LDA gives a (001) superlattice of perovskite BaTiO3 and BaZrO3 (2 and 2 cation planes in turn, stress-free) (remark: not checked against measurements) a total energy relative to the perovskite end members (0.5 BaTiO3 + 0.5 BaZrO3) of 47.9 meV per formula unit.